Calculated properties

Crystal, Space group, Method, Remark, Excess enthalpy over a mechanical mixture of Im-3 CsLi3Ta4S12 and Im-3 CsLi3Nb4S12 [meV per atom]
CsLi3Ta2Nb2S12, C2/m, DFT-PBEsol, doubtful: the cell and its end members may not have kept one structure, 0.197